Relaxed structures from a DFT study of a Ga vacancy near the interface of Al2SiO5 on GaN(0001)

They can include metastable forms and reference structures, such as a clean host or a free molecule. Learned potentials proposed many of the starting structures, and made any amorphous part.

A periodic cell (Al30Ga74H4N75O76Si15, charge +1), relaxed in HSE06:
274
Lattice="11.4785 0 0 -0.4415 11.47 0 0.5053 -0.5656 23.5528" pbc="T T T"
N 3.587 0.924 0.034
N 0.996 10.136 0.046
N 0.47 1.664 0.063
N 2.696 3.961 0.089
N 8.077 5.549 0.084
N 10.289 7.846 0.064
N 7.239 8.602 0.054
N 9.384 10.873 0.076
Ga 8.461 0.724 0.489
Ga 5.384 1.491 0.49
Ga 7.572 3.722 0.529
Ga 3.633 7.539 0.515
Ga 5.846 9.837 0.545
Ga 10.687 3.004 0.639
Ga 4.508 4.506 0.566
Ga 1.422 5.296 0.624
Ga 9.885 6.005 0.595
Ga 6.697 6.823 0.607
Ga 2.818 10.556 0.585
Ga 2.243 2.191 0.687
Ga 0.59 8.332 0.653
Ga 8.946 9.083 0.707
Ga -0.329 11.381 0.713
N 8.472 0.683 2.479
N 5.397 1.442 2.479
N 7.597 3.728 2.501
N 4.512 4.489 2.542
N 3.616 7.567 2.522
N 5.843 9.881 2.517
N 2.293 2.191 2.615
N 10.689 2.98 2.591
N 1.433 5.295 2.582
N 9.837 6.041 2.556
N 6.728 6.804 2.597
N 0.566 8.333 2.591
N 8.955 9.098 2.627
N 2.759 10.618 2.555
N -0.344 11.379 2.634
Ga 5.834 3.224 3.148
Ga 8.056 5.515 3.12
Ga 4.944 6.285 3.11
Ga 7.159 8.594 3.149
Ga 6.715 0.185 3.159
Ga 3.644 0.924 3.189
Ga 0.528 1.701 3.242
Ga 8.912 2.462 3.163
Ga 2.753 3.994 3.185
Ga 11.149 4.766 3.203
Ga 1.888 7.063 3.225
Ga 10.279 7.816 3.216
Ga 4.079 9.341 3.163
Ga 1.006 10.117 3.229
Ga 9.354 10.897 3.214
N 6.718 0.192 5.13
N 8.93 2.449 5.127
N 5.832 3.224 5.119
N 8.236 5.344 5.053
N 4.722 6.227 5.053
N 7.215 8.833 5.082
N 4.065 9.359 5.141
N 3.629 0.932 5.154
N 0.537 1.698 5.191
N 2.743 3.98 5.152
N 11.16 4.755 5.156
N 1.867 7.065 5.178
N 10.278 7.832 5.173
N 0.988 10.125 5.182
N 9.375 10.896 5.167
Ga 11.581 -0.081 5.829
Ga 8.485 0.679 5.794
Ga 5.382 1.452 5.78
Ga 2.305 2.203 5.811
Ga 10.69 2.976 5.785
Ga 7.581 3.677 5.785
Ga 4.506 4.459 5.796
Ga 1.446 5.27 5.795
Ga 9.878 6.056 5.794
Ga 3.618 7.611 5.822
Ga 0.564 8.352 5.828
Ga 8.983 9.11 5.817
Ga 5.782 9.904 5.812
Ga 2.745 10.63 5.821
N 8.493 0.685 7.743
N 5.377 1.468 7.727
N 10.693 2.979 7.735
N 7.595 3.723 7.722
N 4.499 4.507 7.733
N 1.438 5.276 7.741
N 9.839 6.043 7.721
N 5.812 9.881 7.749
N 11.566 -0.092 7.793
N 2.302 2.203 7.78
N 3.636 7.572 7.752
N 0.562 8.362 7.779
N 8.936 9.099 7.754
N 2.745 10.617 7.786
N 6.697 6.803 7.957
Ga 8.086 5.497 8.305
Ga 6.712 0.212 8.355
Ga 3.636 0.924 8.418
Ga 0.521 1.699 8.397
Ga 8.941 2.466 8.382
Ga 5.816 3.246 8.383
Ga 2.741 3.998 8.403
Ga 11.16 4.754 8.364
Ga 4.882 6.267 8.432
Ga 1.873 7.06 8.398
Ga 10.275 7.828 8.379
Ga 7.161 8.641 8.37
Ga 4.059 9.335 8.448
Ga 9.355 10.88 8.433
Ga 0.987 10.143 8.479
N 8.073 5.543 10.229
N 6.705 0.231 10.273
N 8.946 2.492 10.337
N 5.809 3.268 10.32
N 11.164 4.756 10.308
N 1.887 7.055 10.324
N 10.301 7.814 10.306
N 7.136 8.576 10.304
N 3.635 0.917 10.383
N 0.499 1.695 10.357
N 2.734 4.005 10.366
N 4.922 6.256 10.379
N 4.063 9.299 10.391
N 9.305 10.861 10.406
N 0.972 10.175 10.486
Ga 2.282 2.204 10.895
Ga 7.595 3.791 10.865
Ga 9.831 6.04 10.86
Ga 6.712 6.777 10.888
Ga 5.833 9.891 10.911
Ga 8.434 0.716 10.972
Ga 5.398 1.468 10.951
Ga 10.698 3.007 10.986
Ga 1.426 5.302 10.973
Ga 0.576 8.327 10.952
Ga 8.908 9.023 11.007
Ga 11.482 -0.058 11.055
Ga 4.489 4.501 11.066
Ga 3.622 7.526 11.129
Ga 2.806 10.597 11.124
H 8.998 8.649 12.488
O 6.017 10.357 12.613
O 7.569 3.831 12.707
O 9.791 5.67 12.695
O 6.852 6.409 12.669
O 8.345 1.089 12.834
O 5.453 1.825 12.804
O 2.23 2.089 12.751
O 0.948 8.188 12.751
O 11.083 0.382 12.901
O 11.104 3.161 12.882
O 4.149 4.157 12.925
O 1.175 5.453 12.866
O 3.551 7.07 12.896
O 3.296 10.444 12.884
Al 7.111 2.264 13.424
Al 0.613 1.781 13.524
Al 11.129 4.832 13.501
Al 8.196 5.431 13.511
Al 3.86 2.237 13.614
Al 2.152 6.638 13.807
Al 9.503 0.188 13.889
O 8.145 10.093 14.01
Si 6.46 10.079 14.099
Si 0.55 8.814 14.185
Al 6.358 7.042 14.275
O 1.337 10.193 14.449
Si 2.868 10.794 14.383
Si 4.281 4.758 14.456
O 10.492 8.881 14.47
O 3.45 0.891 14.646
O 8.129 7.032 14.611
O 5.949 8.647 14.608
O 5.566 5.596 14.828
O 8.789 4.478 14.868
Al 8.837 8.631 14.851
O 7.119 2.408 15.093
O 4.096 3.247 15.142
O 2.958 5.506 15.11
O 1.154 7.532 15.074
O 6.487 -0.287 15.167
O 0.784 1.728 15.194
O 11.205 5.251 15.273
O 9.724 0.765 15.462
O 3.561 10.283 15.838
Si 9.778 4.761 16.037
Al 0.107 6.76 16.439
O 8.615 9.228 16.419
Al 1.086 0.846 16.581
Si 6.686 2.44 16.588
Al 5.619 -0.373 16.65
O 5.323 1.521 16.846
Al 3.65 2.404 16.76
O 10.113 3.382 16.871
O 0.784 10.599 16.885
Al 9.501 1.353 17.014
O 1.774 3.514 16.985
Al 2.781 5.042 16.979
O 9.703 6.119 16.957
O 6.611 3.889 17.234
O 2.71 0.99 17.308
O 1.472 6.189 17.424
O 11.174 8.166 17.387
Al 2.667 10.644 17.388
O 7.791 1.616 17.539
Al 11.716 3.248 17.714
O 3.898 6.613 17.705
O 4.015 3.89 17.753
O 6.713 6.779 17.757
Si 8.152 9.699 17.834
O 6.542 10.132 17.77
O 11.312 1.394 17.882
Si 0.407 9.434 17.967
O 9.379 -0.283 18.227
Al 8.438 6.737 18.231
O 2.036 9.06 18.189
O 4.222 10.802 18.209
Si 5.322 6.898 18.538
Al 2.419 7.331 18.451
Al 5.565 4.084 18.603
O 8.453 8.445 18.823
Al 10.76 0.149 19.249
O 11.326 4.096 19.18
Al 5.447 10.06 19.217
O 11.257 10.2 19.205
O 8.842 5.313 19.273
O 4.969 8.302 19.296
Al 7.544 1.728 19.395
O 9.167 2.546 19.471
O 5.378 5.583 19.563
O 6.203 2.818 19.65
Si 9.768 4.092 19.668
O 7.104 0.079 19.974
O 2.076 6.964 20.055
O 10.691 0.9 20.9
O 5.355 10.023 21.079
O 1.748 -0.373 21.314
O 1.421 2.566 21.314
O 10.125 3.821 21.298
O 2.327 4.724 21.314
O 9.396 7.299 21.313
O 7.664 1.974 21.351
O 4.61 2.617 21.42
O 6.355 7.487 21.359
O 2.929 9.041 21.373
O 8.039 9.845 21.357
Al 9.44 2.144 21.522
Si 6.241 2.932 21.508
O 6.691 4.476 21.515
Al 5.664 5.869 21.503
O 0.304 6.03 21.481
Si 2.41 6.353 21.498
O 4.048 6.675 21.519
Al 4.609 8.433 21.516
O 0.236 8.65 21.46
Si 6.758 10.796 21.477
Al 0.467 4.23 21.565
Al 7.932 8.13 21.697
Al 0.833 0.991 21.757
Al 3.05 3.204 21.793
Si 1.523 9.591 21.821
Si 10.883 7.317 21.86
H 4.04 0.362 22.568
H 8.541 4.996 22.617
H 9.894 10.233 22.612
N 7.18 -0.345 23.254
N 9.47 1.929 23.425
N 6.315 2.684 23.418
N 2.314 6.521 23.374
N 11.697 4.168 23.514
N 5.475 5.713 23.545
N 4.63 8.741 23.492

A periodic cell (Al30Ga74H4N75O76Si15, charge +1, net moment 4 μB), relaxed in HSE06:
274
Lattice="11.4785 0 0 -0.4415 11.47 0 0.5053 -0.5656 23.5528" pbc="T T T"
N 3.586 0.925 0.034
N 0.995 10.136 0.045
N 0.469 1.665 0.063
N 2.695 3.962 0.088
N 8.076 5.55 0.085
N 10.288 7.847 0.063
N 7.238 8.603 0.055
N 9.383 10.874 0.075
Ga 8.46 0.725 0.489
Ga 5.383 1.492 0.491
Ga 7.571 3.723 0.529
Ga 3.632 7.54 0.514
Ga 5.845 9.839 0.544
Ga 10.686 3.004 0.638
Ga 4.506 4.506 0.565
Ga 1.421 5.296 0.623
Ga 9.884 6.006 0.595
Ga 6.696 6.824 0.609
Ga 2.818 10.556 0.584
Ga 2.243 2.192 0.687
Ga 0.589 8.333 0.653
Ga 8.946 9.084 0.707
Ga -0.329 11.381 0.713
N 8.471 0.684 2.479
N 5.396 1.443 2.479
N 7.596 3.729 2.501
N 4.511 4.488 2.541
N 3.613 7.569 2.52
N 5.842 9.883 2.515
N 2.292 2.192 2.615
N 10.689 2.981 2.591
N 1.433 5.296 2.582
N 9.837 6.042 2.556
N 6.727 6.806 2.6
N 0.565 8.334 2.59
N 8.955 9.099 2.626
N 2.758 10.619 2.554
N -0.345 11.379 2.634
Ga 5.834 3.225 3.147
Ga 8.056 5.515 3.12
Ga 4.94 6.286 3.108
Ga 7.158 8.597 3.147
Ga 6.714 0.187 3.159
Ga 3.643 0.925 3.189
Ga 0.528 1.702 3.242
Ga 8.912 2.463 3.163
Ga 2.752 3.994 3.185
Ga 11.149 4.766 3.203
Ga 1.887 7.064 3.224
Ga 10.278 7.816 3.216
Ga 4.078 9.342 3.162
Ga 1.005 10.118 3.228
Ga 9.354 10.897 3.214
N 4.711 6.226 5.048
N 6.717 0.195 5.129
N 8.93 2.448 5.127
N 5.833 3.226 5.119
N 8.242 5.338 5.052
N 7.216 8.843 5.078
N 4.064 9.36 5.14
N 3.629 0.933 5.154
N 0.537 1.698 5.191
N 2.742 3.98 5.152
N 11.162 4.755 5.156
N 1.864 7.066 5.178
N 10.277 7.832 5.173
N 0.988 10.125 5.182
N 9.375 10.896 5.167
Ga 11.582 -0.081 5.829
Ga 8.485 0.679 5.794
Ga 5.381 1.454 5.78
Ga 2.305 2.203 5.811
Ga 10.69 2.976 5.785
Ga 7.582 3.676 5.786
Ga 4.506 4.46 5.796
Ga 1.447 5.27 5.795
Ga 9.88 6.055 5.795
Ga 3.615 7.612 5.822
Ga 0.562 8.353 5.828
Ga 8.982 9.11 5.817
Ga 5.782 9.907 5.811
Ga 2.745 10.63 5.821
N 8.494 0.685 7.743
N 5.377 1.468 7.727
N 10.694 2.979 7.736
N 7.596 3.723 7.723
N 4.5 4.507 7.733
N 1.439 5.276 7.742
N 9.84 6.042 7.721
N 5.813 9.881 7.748
N 11.567 -0.092 7.793
N 2.303 2.204 7.78
N 3.637 7.572 7.752
N 0.562 8.362 7.779
N 8.936 9.099 7.754
N 2.745 10.617 7.785
N 6.699 6.801 7.966
Ga 8.088 5.496 8.309
Ga 6.712 0.212 8.355
Ga 3.636 0.924 8.418
Ga 0.522 1.699 8.398
Ga 8.942 2.466 8.383
Ga 5.817 3.247 8.384
Ga 2.742 3.998 8.403
Ga 11.161 4.753 8.365
Ga 4.883 6.267 8.435
Ga 1.874 7.06 8.398
Ga 10.276 7.827 8.38
Ga 7.161 8.64 8.371
Ga 4.059 9.335 8.448
Ga 9.355 10.88 8.434
Ga 0.987 10.143 8.478
N 8.075 5.543 10.233
N 6.706 0.231 10.273
N 8.947 2.491 10.337
N 5.81 3.268 10.32
N 11.165 4.756 10.308
N 1.887 7.055 10.324
N 10.302 7.814 10.306
N 7.136 8.576 10.305
N 3.636 0.917 10.383
N 0.5 1.695 10.357
N 2.735 4.005 10.366
N 4.922 6.256 10.381
N 4.063 9.299 10.391
N 9.306 10.861 10.406
N 0.973 10.175 10.485
Ga 2.283 2.204 10.895
Ga 7.596 3.79 10.866
Ga 9.833 6.04 10.862
Ga 6.713 6.776 10.89
Ga 5.833 9.891 10.912
Ga 8.435 0.716 10.972
Ga 5.398 1.468 10.951
Ga 10.699 3.007 10.987
Ga 1.427 5.302 10.973
Ga 0.576 8.328 10.951
Ga 8.908 9.023 11.007
Ga 11.483 -0.058 11.055
Ga 4.49 4.501 11.067
Ga 3.622 7.526 11.13
Ga 2.806 10.597 11.124
H 8.999 8.648 12.488
O 6.018 10.355 12.614
O 7.571 3.83 12.708
O 9.792 5.67 12.697
O 6.852 6.408 12.671
O 0.948 8.189 12.749
O 8.346 1.089 12.834
O 5.454 1.824 12.804
O 2.231 2.088 12.751
O 11.084 0.382 12.901
O 11.106 3.16 12.883
O 4.15 4.157 12.926
O 1.176 5.453 12.867
O 3.552 7.071 12.898
O 3.297 10.446 12.884
Al 7.111 2.263 13.424
Al 0.614 1.78 13.524
Al 11.131 4.831 13.502
Al 8.197 5.431 13.513
Al 3.861 2.236 13.614
Al 2.155 6.635 13.81
Al 9.504 0.188 13.89
O 8.147 10.093 14.01
Si 6.462 10.079 14.1
Si 0.552 8.813 14.184
Al 6.359 7.042 14.277
O 1.339 10.191 14.449
Si 2.869 10.793 14.383
Si 4.284 4.757 14.458
O 10.494 8.877 14.472
O 3.452 0.891 14.647
O 8.13 7.032 14.612
O 5.951 8.647 14.61
O 5.567 5.596 14.83
O 8.788 4.478 14.87
Al 8.839 8.631 14.852
O 7.121 2.407 15.093
O 4.099 3.245 15.143
O 2.959 5.503 15.111
O 1.157 7.531 15.073
O 6.489 -0.287 15.167
O 0.786 1.727 15.193
O 11.204 5.252 15.273
O 9.725 0.766 15.462
O 3.562 10.283 15.838
Si 9.778 4.762 16.038
Al 0.107 6.761 16.438
O 8.616 9.229 16.419
Al 1.09 0.852 16.586
Si 6.69 2.44 16.588
Al 5.622 -0.376 16.65
O 5.328 1.518 16.847
Al 3.66 2.4 16.759
O 10.113 3.384 16.874
O 0.786 10.603 16.886
Al 9.503 1.354 17.015
O 1.767 3.517 16.988
Al 2.777 5.04 16.98
O 9.703 6.121 16.959
O 6.61 3.889 17.234
O 2.714 0.993 17.309
O 1.471 6.191 17.423
O 11.175 8.17 17.384
Al 2.668 10.646 17.387
O 7.795 1.618 17.541
Al 11.713 3.251 17.72
O 3.898 6.613 17.706
O 4.013 3.887 17.752
O 6.713 6.78 17.757
Si 8.153 9.7 17.834
O 6.543 10.132 17.77
O 11.312 1.397 17.885
Si 0.408 9.437 17.965
O 9.38 -0.282 18.227
Al 8.438 6.738 18.232
O 2.036 9.061 18.187
O 4.223 10.802 18.208
Si 5.322 6.898 18.538
Al 2.419 7.332 18.451
Al 5.564 4.084 18.603
O 8.454 8.446 18.823
Al 10.761 0.149 19.25
O 11.324 4.1 19.186
Al 5.448 10.061 19.217
O 11.258 10.2 19.204
O 8.839 5.315 19.274
O 4.969 8.302 19.296
Al 7.544 1.729 19.395
O 9.166 2.548 19.474
O 6.202 2.818 19.65
O 5.378 5.583 19.563
Si 9.765 4.094 19.672
O 7.105 0.078 19.973
O 2.076 6.965 20.054
O 10.69 0.901 20.901
O 5.354 10.024 21.079
O 1.747 -0.372 21.314
O 1.42 2.567 21.313
O 10.122 3.822 21.302
O 2.326 4.725 21.313
O 9.395 7.3 21.313
O 7.662 1.973 21.351
O 4.609 2.618 21.419
O 6.355 7.488 21.36
O 2.928 9.042 21.371
O 8.038 9.845 21.357
Al 9.438 2.144 21.523
Si 6.239 2.932 21.508
O 6.69 4.476 21.515
Al 5.663 5.87 21.503
O 0.302 6.03 21.479
Si 2.41 6.353 21.497
O 4.048 6.676 21.518
Al 4.608 8.434 21.515
O 0.235 8.65 21.459
Si 6.758 10.798 21.477
Al 0.466 4.23 21.565
Al 7.931 8.13 21.698
Al 0.832 0.991 21.757
Al 3.049 3.205 21.793
Si 1.522 9.592 21.82
Si 10.882 7.317 21.859
H 4.039 0.362 22.568
H 8.54 4.999 22.619
H 9.894 10.234 22.611
N 7.18 -0.344 23.254
N 9.469 1.929 23.425
N 6.314 2.685 23.418
N 2.313 6.522 23.373
N 11.696 4.169 23.514
N 5.475 5.714 23.547
N 4.629 8.742 23.491

A periodic cell (Al30Ga74H4N75O76Si15, net moment 3 μB), relaxed in HSE06:
274
Lattice="11.4785 0 0 -0.4415 11.47 0 0.5053 -0.5656 23.5528" pbc="T T T"
N 3.587 0.925 0.039
N 0.469 1.664 0.069
N 2.696 3.963 0.097
N 8.078 5.55 0.08
N 10.286 7.847 0.071
N 7.238 8.602 0.052
N 0.996 10.136 0.051
N 9.382 10.872 0.083
Ga 8.46 0.725 0.5
Ga 5.386 1.492 0.499
Ga 7.574 3.728 0.544
Ga 3.637 7.537 0.535
Ga 4.51 4.511 0.58
Ga 1.422 5.298 0.64
Ga 9.877 6.007 0.616
Ga 6.697 6.821 0.619
Ga 5.849 9.832 0.562
Ga 2.819 10.557 0.598
Ga 2.244 2.193 0.698
Ga 10.686 3.003 0.653
Ga 0.589 8.332 0.664
Ga 8.939 9.082 0.724
Ga -0.332 11.38 0.724
N 8.471 0.685 2.484
N 5.399 1.441 2.481
N 7.598 3.735 2.509
N 4.515 4.493 2.548
N 3.62 7.565 2.529
N 5.847 9.877 2.525
N 2.293 2.193 2.622
N 10.689 2.981 2.599
N 1.433 5.296 2.59
N 9.831 6.042 2.568
N 6.727 6.805 2.581
N 0.567 8.333 2.596
N 8.951 9.095 2.637
N 2.759 10.618 2.56
N -0.345 11.378 2.641
Ga 6.716 0.181 3.172
Ga 3.646 0.925 3.199
Ga 8.909 2.467 3.178
Ga 5.836 3.225 3.16
Ga 2.757 3.998 3.2
Ga 11.145 4.769 3.219
Ga 8.044 5.527 3.169
Ga 4.958 6.289 3.15
Ga 1.893 7.064 3.239
Ga 10.278 7.816 3.232
Ga 7.155 8.578 3.195
Ga 4.082 9.34 3.177
Ga 1.005 10.116 3.24
Ga 9.35 10.893 3.229
Ga 0.528 1.702 3.254
N 6.716 0.187 5.135
N 8.926 2.449 5.135
N 5.834 3.221 5.122
N 8.194 5.386 5.083
N 4.767 6.241 5.073
N 7.201 8.775 5.108
N 4.064 9.361 5.144
N 3.63 0.932 5.159
N 0.538 1.698 5.199
N 2.748 3.982 5.159
N 11.162 4.76 5.165
N 1.872 7.069 5.185
N 10.282 7.832 5.18
N 0.989 10.126 5.188
N 9.375 10.89 5.175
Ga 11.577 -0.085 5.833
Ga 8.483 0.678 5.795
Ga 5.388 1.452 5.782
Ga 2.309 2.208 5.814
Ga 10.686 2.98 5.786
Ga 7.584 3.712 5.782
Ga 4.524 4.483 5.792
Ga 1.448 5.274 5.797
Ga 9.845 6.053 5.792
Ga 3.644 7.599 5.819
Ga 0.563 8.348 5.832
Ga 8.954 9.092 5.815
Ga 5.802 9.875 5.81
Ga 2.751 10.627 5.824
N 8.495 0.685 7.746
N 5.379 1.466 7.73
N 10.696 2.978 7.738
N 7.598 3.722 7.724
N 4.5 4.504 7.732
N 1.44 5.276 7.745
N 9.841 6.042 7.724
N 11.568 -0.093 7.798
N 2.304 2.204 7.783
N 3.636 7.573 7.752
N 0.566 8.362 7.784
N 8.938 9.099 7.756
N 5.815 9.881 7.752
N 2.746 10.618 7.79
N 6.7 6.802 7.872
Ga 6.714 0.204 8.35
Ga 8.06 5.525 8.277
Ga 7.155 8.601 8.341
Ga 3.639 0.925 8.414
Ga 0.522 1.699 8.394
Ga 8.938 2.471 8.375
Ga 5.821 3.248 8.373
Ga 2.749 4.002 8.396
Ga 11.157 4.758 8.357
Ga 4.924 6.278 8.39
Ga 1.883 7.06 8.393
Ga 10.275 7.826 8.372
Ga 4.066 9.332 8.44
Ga 9.351 10.873 8.428
Ga 0.989 10.141 8.476
N 8.079 5.541 10.22
N 6.709 0.232 10.272
N 8.95 2.491 10.335
N 5.813 3.266 10.316
N 11.169 4.755 10.307
N 1.891 7.056 10.325
N 10.307 7.813 10.305
N 7.141 8.578 10.296
N 3.638 0.918 10.384
N 0.503 1.694 10.358
N 2.737 4.004 10.363
N 4.928 6.256 10.36
N 4.067 9.301 10.389
N 9.308 10.862 10.406
N 0.976 10.173 10.49
Ga 9.829 6.038 10.845
Ga 5.402 1.469 10.944
Ga 2.286 2.205 10.889
Ga 7.599 3.795 10.85
Ga 6.718 6.776 10.861
Ga 0.579 8.325 10.948
Ga 5.843 9.887 10.899
Ga 11.484 -0.059 11.048
Ga 8.438 0.718 10.963
Ga 10.7 3.008 10.976
Ga 4.496 4.507 11.045
Ga 1.43 5.302 10.96
Ga 8.906 9.021 10.997
Ga 3.634 7.521 11.112
Ga 2.812 10.595 11.117
H 9.016 8.656 12.482
O 6.005 10.356 12.609
O 7.572 3.832 12.699
O 9.793 5.673 12.69
O 6.85 6.41 12.654
O 8.343 1.092 12.831
O 5.453 1.826 12.803
O 2.232 2.09 12.75
O 0.957 8.187 12.757
O 11.083 0.383 12.9
O 11.106 3.162 12.882
O 4.151 4.16 12.916
O 1.179 5.458 12.86
O 3.558 7.075 12.889
O 3.291 10.46 12.886
Al 7.111 2.269 13.416
Al 0.613 1.782 13.516
Al 11.134 4.836 13.486
Al 8.194 5.435 13.493
Al 3.862 2.244 13.605
Al 2.149 6.654 13.79
Al 9.501 0.192 13.881
O 8.141 10.099 14.002
Si 6.455 10.081 14.091
Si 0.552 8.819 14.186
Al 6.356 7.045 14.254
Si 4.278 4.768 14.443
Si 2.866 10.806 14.383
O 10.494 8.887 14.474
O 1.336 10.2 14.452
O 8.128 7.04 14.598
O 5.949 8.649 14.605
O 3.451 0.904 14.654
O 5.562 5.606 14.821
Al 8.833 8.637 14.837
O 8.767 4.49 14.867
O 7.119 2.404 15.089
O 4.096 3.257 15.135
O 2.954 5.513 15.101
O 1.154 7.537 15.077
O 6.484 -0.29 15.166
O 0.78 1.719 15.189
O 11.197 5.252 15.263
O 9.719 0.758 15.459
O 3.557 10.289 15.838
Si 9.77 4.762 16.024
Al 0.105 6.758 16.435
O 8.612 9.232 16.409
Al 5.617 -0.373 16.648
Al 1.081 0.835 16.576
Si 6.681 2.438 16.583
Al 3.642 2.401 16.742
O 5.317 1.519 16.84
O 10.107 3.374 16.846
O 0.783 10.591 16.886
Al 9.495 1.357 17.008
O 1.772 3.513 16.959
Al 2.781 5.042 16.964
O 9.702 6.116 16.953
O 6.601 3.886 17.232
O 2.703 0.988 17.306
O 1.471 6.186 17.418
O 11.173 8.16 17.394
Al 2.665 10.643 17.389
O 7.785 1.614 17.537
Al 11.712 3.245 17.684
O 4.005 3.882 17.748
O 3.896 6.607 17.7
O 6.715 6.771 17.756
Si 8.152 9.698 17.826
O 6.542 10.133 17.77
O 11.309 1.393 17.873
Si 0.406 9.43 17.971
O 9.378 -0.284 18.224
Al 8.439 6.731 18.229
O 2.035 9.056 18.191
O 4.221 10.802 18.209
Si 5.322 6.892 18.533
Al 2.419 7.324 18.452
Al 5.554 4.077 18.602
O 8.457 8.442 18.811
O 11.321 4.099 19.142
Al 10.757 0.153 19.247
Al 5.447 10.055 19.216
O 11.255 10.202 19.204
O 8.845 5.31 19.272
O 4.97 8.3 19.279
Al 7.543 1.731 19.398
O 9.17 2.544 19.458
O 6.197 2.814 19.648
O 5.371 5.579 19.559
Si 9.776 4.088 19.657
O 7.103 0.081 19.98
O 2.072 6.958 20.055
O 10.691 0.902 20.899
O 5.353 10.017 21.076
O 1.744 -0.374 21.317
O 7.67 1.986 21.346
O 1.421 2.568 21.325
O 10.142 3.814 21.285
O 2.326 4.725 21.323
O 9.396 7.302 21.314
O 4.61 2.622 21.422
O 6.352 7.489 21.356
O 2.926 9.041 21.375
O 8.036 9.84 21.351
Al 9.443 2.145 21.531
Si 6.241 2.936 21.517
O 6.69 4.479 21.508
Al 5.661 5.872 21.514
O 0.301 6.03 21.487
Si 2.41 6.355 21.504
O 4.046 6.679 21.514
Al 4.606 8.434 21.536
O 0.236 8.648 21.465
Si 6.757 10.791 21.481
Al 0.47 4.232 21.597
Al 7.93 8.127 21.707
Al 0.833 0.991 21.766
Al 3.051 3.207 21.805
Si 1.521 9.591 21.83
Si 10.88 7.317 21.87
H 4.039 0.362 22.574
H 8.545 4.997 22.614
H 9.892 10.228 22.619
N 7.18 -0.345 23.253
N 9.471 1.931 23.429
N 6.317 2.687 23.418
N 2.315 6.523 23.379
N 11.695 4.171 23.528
N 5.474 5.715 23.538
N 4.63 8.741 23.499
